{"compound": "t-hafnia", "system": "Ca replacing Hf", "method": "DFT-r2SCAN", "Bader charge of the Ca atom (defect charge 0) [e]": 1.59, "Bader charge of the Ca atom (defect charge -2) [e]": 1.58}